DFT results

Task: estimate the r²SCAN+rVV10 result for a single Mn adatom on W(110) under 1.5% of biaxial tension.
Answer: nearest-neighbour distance to W at the saddle point for the most facile hop 2.58 Å, zTS − z_top(clean) for the lowest-barrier hop 2.12 Å, Bader charge at the saddle point for the most favorable hop 0.31 e and magnitude of the adatom's Hirshfeld magnetic moment (spin only) at the easiest hop's transition state 4.36 Bohr magnetons